gas-phase reaction AlEt2Cl + H2O → AlEt2(OH) + HCl
functional: PBE0-D3(BJ)//ωB97M-V
remark: not checked against measurements; the saddle lies below the separated products; the reactants first form a complex; the barrier from the reactants' complex may be much higher
activation enthalpy at 298 K (one step, from separated reactants): -3.3 kJ/mol

second transition state in the aqueous cleavage of the Si-O bond of Si(OH)2F-OSi(OH)3 (a cluster model of SiO2) by NH2OH (by its O), 3 further explicit waters, etchant at 1 mol/L, associative path; at this point: 3 H transfers
functional: B3LYP-D4/C-PCM
Si-O distance (bond to the leaving group): 1.867 Å
magnitude of the imaginary frequency: 505 cm-1